{"compound": "an O vacancy near the interface of amorphous Al2O3 on SnO(001)", "system": "7.6 Å into the SnO from interface 2, at a site bonded to 4 Sn", "method": "HSE06+D3(BJ)", "remark": "one site in one model; shallow levels aren't counted", "stable charge across the gap of SnO [e]": 0.00}